Simulation summary

Within r²SCAN+rVV10, HfCp(NMe2)3 adsorbed on bare Rh(111) (coverage 1.01 per nm², intact) is found to have a shortest interfacial N-Rh bond, adsorbate N to substrate Rh of 2.14 Å, a largest Hf-N bond length change, adsorbed minus free molecule of 0.138 Å, a largest Hf-C bond length change, adsorbed minus free molecule of 0.121 Å and a largest C-N bond length change, adsorbed minus free molecule of 0.019 Å.